Crystal  Space group  Case  Theory  Remark  Ionization energy [eV]
Sn5Ge3O8  Pmm2  sheet, 2 layers  HSE06  doubtful  4.7
Al2O3  C2/c  (110) surface, 9.3 Å film  LDA  -  8.0
Mg2C3  Pnnm  (001) surface, 7.4 Å film  LDA  -  4.0
BCNa(11-20)  P6_3/mmc, no. 194  8.4 Å thick  HLE17  -  3.5
SrYAuSe3  P21/m  (010) surface, 8.2 Å film  PBEsol  -  5.6
BiTaO4  Cm  (010) surface, 5.9 Å film  WC  -  5.4
ordered In0.75Al0.25Sb(11-20)  P3m1, no. 156  9.1 Å thick  r²SCAN  -  5.1
MgHg2Zn2Te5  R3m  (11-20) surface, 6.7 Å film  MS0  -  5.3
Cd2MgSTe2(010)  Cm, no. 8  8.8 Å thick  r²SCAN  -  6.0
BaFS(100)  C2/m, no. 12  8.8 Å thick  r²SCAN  -  3.3
Bi2SeO6  Ccce  (110) surface, 8.0 Å film  HISS+SOC  -  8.1
La2Mg2NSb2(100)  I4/mmm, no. 139  9.1 Å thick  HSE06  -  3.4
MnO5Se2(001)  C2/c, no. 15  7.6 Å thick  HSE06  -  6.3
BCuSe2(010)  Pna2_1, no. 33  11.0 Å thick  PBEsol  -  5.0
ClHNiO(010)  R3m, no. 160  9.7 Å thick  HSE06  -  7.7
BrOSc  Pmmn, no. 59  isolated sheet, N = 2 layers  SCAN+rVV10  -  7.6
Se5Tl2  -  (010) surface slab, around 12 angstroms thick, outermost selenium swapped out for sulfur  HISS+SOC  -  5.3
O2Te(010)  Fdd2, no. 43  7.9 Å thick  r²SCAN  -  6.4
B2S2O9  C2  sheet, 2 layers  rVV10  -  9.5
Ga3N2P(10-10)  P31m, no. 157  5.1 Å thick  GAM  -  5.5
InN3Sc2(010)  Pmmn, no. 59  9.1 Å thick  r²SCAN  -  4.0
GeO  -  sheet  r2SCAN+SOC  -  6.1
AgF(10-10)  P6_3/mmc, no. 194  7.9 Å thick  r2SCAN+SOC  -  5.3
Pb2CdSeTe2  Imm2  (010) surface, 6.2 Å film  LDA  -  4.8